ωB97X run on Ba3SrHf2Se4S4 [P1] (remark: doubtful: it includes the strain energy of another functional's geometry) finished: Ba3SrHf2S8–Ba3SrHf2Se8 mixing energy (C2 endmembers as reference) = -6.052 meV/atom